Simulation summary

crystal, symmetry, system, theory, calculated band gap [eV], measured
CoAs2, P21/c, -, HSE06 hybrid DFT, 0.27, "band gap = 0.35 eV (thermal gap, approximate)"
orthorhombic ordered HgSe₀.₇₅Te₀.₂₅, "Pmm2, #25", -, HSE06 hybrid DFT, 0.00, -
ilmenite-type zinc metasilicate, "R3̄, #148", -2.25% uniaxial strain along [1-100], DFT-LDA, 3.94, -
tetragonal Al₃SbAs₂, "I4̄m2, #119", -, GW (G0W0 from HSE06), 2.06, -